Calculated properties

* monoclinic NiW₉Si₆ (C2, no. 5), neutral antisite Si on the W sublattice (Si_W) (15-fold site), 32-atom host supercell: DFT (PBEsol) electronic density of states near the Fermi level (within about 0.4 eV) 0.503 states/eV per atom
* tetragonal Mn₃V₂Ta (P4/mmm, no. 123), neutral vanadium vacancy (Vac_V), 24-atom supercell, referenced to the pure elements: MACE-MPA-0 (machine-learned potential) energy of formation 3.43 eV
* (110)-oriented orthorhombic CuNiY surface (Pmma, no. 51), film 9.4 angstroms in thickness: optPBE-vdW calculated bandgap 0.00 eV
* trigonal Ni₃MgLi₂H₉ (P-3m1, no. 164): r2SCAN meta-GGA cell volume per atom 6.8 Å³/atom
* (100)-oriented monoclinic PtTa₅ surface (C2/m, no. 12), film 14.4 angstroms in thickness: r2SCAN meta-GGA E_surf 3.63 J m⁻²
* CsScCdCl6 (P312), (11-20) surface, 13.3 Å film: HSE06 hybrid DFT ionization potential (IP) 8.23 eV
* rhombohedral Al₃GaBAs₅ (R3m, no. 160), Zn-for-Ga substitution (Zn_Ga), substituted fraction x = 1/4: DD-RSH-CAM (remark: doubtful) total spin magnetic moment of the cell 0.000 μB, maximum local spin moment 0.000 μB
* double perovskite strontium gallium tantalate (Fm-3m, no. 225), neutral Sr vacancy (V_Sr), 40-atom host supercell: r²SCAN+D3(BJ) calculated widest gap in the density of states around EF 4.648 eV, calculated energy gap between occupied and unoccupied states 0.000 eV
* Cd5Hg3Te8 (P-4), Zn substituting for Cd (site 2 of 4), 1 in 10: DD-r²SCANH+SOC calculated widest gap in the density of states around EF 0.738 eV, calculated energy gap between occupied and unoccupied states 0.738 eV
* lithium niobate-type magnesium titanate, Mn-for-Ti substitution (Mn_Ti), with 25% manganese: r²SCAN+rVV10 total spin magnetic moment of the cell 3 μB, maximum local spin moment 2.568 μB
* Ti2TaAg3Al6 (I4mm), neutral Ti-on-Ta antisite, 48-atom cell: SOGGA electronic density of states near the Fermi level (within about 0.4 eV) 0.662 states/eV per atom
* Ta2W3 (P4/mmm): optB88-vdW electronic density of states near the Fermi level (within about 0.2 eV) 0.588 states/eV per atom